Calculated properties

We ran HSE06-D3(BJ)//r2SCAN+rVV10 on the etch step (*O)SiF3 + ClF3(g) → *OClF2 + SiF4(g) (ClF3 breaking the last Si-O back bond; once the site has reacted with 2 HF) on α-cristobalite SiO₂(101) slab terminated with F at an areal density of 4.9 nm⁻² (cell area 1.63 nm²) (remark: not checked against measurements) and found that its reactant adsorption energy (negative if bound) is -0.37 eV and its reaction energy from separated reactants to separated products at the most favorable site found is -0.58 eV.